Calculated properties

1. Ag<sub>5</sub>Au (Cmmm, No. 65): r2SCAN mean Bader basin volume (Ag) 16.8 Å³, mean Bader basin volume (Au) 19.9 Å³
2. Rh<sub>2</sub>ZnGa (Fm-3m, No. 225): r2SCAN absorption of a small sphere in water (400 to 700 nm) 17 μm²/μm³, absorption of a small sphere in water (700 to 1350 nm) 7.9 μm²/μm³
3. Ca8Cu3In4N5 (Immm): r2SCAN mean Bader charge (Ca) 1.40 e, mean Bader charge (Cu) 0.13 e, mean Bader charge (In) -0.67 e, mean Bader charge (N) -1.78 e
4. TiCoAs (Pnma, No. 62): r2SCAN absorption of a small sphere in water (400 to 700 nm) 14 μm²/μm³, absorption of a small sphere in water (700 to 1350 nm) 3.9 μm²/μm³
5. lithium aluminum chloride (Li5AlCl8) (Cmmm): r2SCAN volume 18.9 Å³ per atom
6. Ba<sub>2</sub>PdAg<sub>3</sub>In<sub>4</sub> (P-4m2, No. 115): r2SCAN resistivity times mean free path along worst axis 25.1 ×10⁻¹⁶ Ω m²
7. Ti2RuIn (P4/mmm): r2SCAN plasma frequency 3.30 eV, rms Fermi velocity 2.87 ×10⁵ m/s, resistivity times mean free path 13.8 ×10⁻¹⁶ Ω m², lowest plasma frequency 3.15 eV, highest plasma frequency 3.38 eV, resistivity times mean free path along best axis 13.2 ×10⁻¹⁶ Ω m²
8. BiFePaO5 (C2/c): r²SCAN+U shifted to the HSE06 gap calculated onset above band gap 0.13 eV, onset of direct absorption at 10 per μm 3.76 eV, direct absorption at 589 nm 0.00 per μm, efficiency of an ideal solar cell 0.5 μm thick by direct absorption 11.0 %
9. Li4Tb3ErS8 (R-3m): r2SCAN mean electron effective mass 0.53 electron masses
10. YbMgPd (Pnma, No. 62): r2SCAN electrons per atom (filled shells, Yb 5d) 1.9, band centre from the Fermi level (filled shells, Yb 5d) -2.42 eV, electrons per atom (filled shells, Yb 4f) 13.7, band centre from the Fermi level (filled shells, Yb 4f) -0.30 eV, electrons per atom (filled shells, Pd 4d) 9.5, band centre from the Fermi level (filled shells, Pd 4d) -3.32 eV
11. LaRuIr2Al4 (R-3m): r2SCAN interband ε2 (3 eV) 12, interband ε2 (5 eV) 7.0
12. Sc<sub>4</sub>PtAg<sub>3</sub> (P4/mmm, No. 123): r2SCAN shear modulus 36.4 GPa, Young's modulus 97.5 GPa, Poisson ratio 0.34, density 7.50 g/cm³, hydrostatic bulk modulus 100 GPa, universal anisotropy index 0.49
13. Sr3Sn2VO9 (C2/m): r²SCAN+U volume 12.8 Å³ per atom
14. Sr<sub>4</sub>PtTi<sub>3</sub>O<sub>12</sub> (P4/m, No. 83): r2SCAN field gradient Vzz (Sr) 2.25 ×10²¹ V/m², field gradient's asymmetry (Sr) 0.69, quadrupole coupling size (Sr) 16.6 MHz, highest NQR line (Sr) 2.66 MHz
15. CsAs<sub>3</sub>O<sub>8</sub> (C2/c, No. 15): r2SCAN electron mass (at 2° from c) 0.47 m_e, electron mass (along b) 0.48 m_e, electron mass (at 2° from the normal to the bc plane) 0.63 m_e
16. CsBaPuCl<sub>6</sub> (P-31c, No. 163): r²SCAN+U calculated band gap 2.05 eV